First-principles data

PbTaNbV2O11 (R3m)
functional: HSE
calculated band gap: 3.95 eV

zinc-blende GaN (F-43m), Ir substituting for Ga, 1 in 16
functional: HSE
calculated widest gap near the Fermi level: 0.889 eV
calculated gap between filled and empty levels: 0.476 eV
net spin moment of the cell: 2 μB
largest spin moment on one atom: 1.181 μB
experiment: undoped GaN (cubic, F-43m): band gap 3.3 eV

WNbSi2P2 (P4mm)
functional: r2SCAN+SOC
density of states within about 0.4 eV of the Fermi level: 0.284 states/eV per atom

LaAu3Ge (Cm), (010) surface, 13.0 Å film
functional: GGA-PBEsol
work function: 4.19 eV

LaCuIrGe2 (I-4m2), (100) surface, 8.3 Å film
functional: r2SCAN+SOC
density of states within about 0.2 eV of the Fermi level: 0.557 states/eV per atom

MgHfZn, (100)-oriented film, approximately 8 Å thick
functional: WC
work function: 2.90 eV

chalcopyrite copper indium diselenide (I-42d), Zn incorporated on the Cu sublattice, 1/10 substitution
functional: r2SCAN+D3(BJ)
remark: doubtful: it includes the strain energy of another functional's geometry
substitution energy: -0.05 eV

La2HfO5 (C2/c), neutral Hf self-interstitial, 48-atom simulation cell
functional: vdW-DF-cx
net spin moment of the cell: 2 μB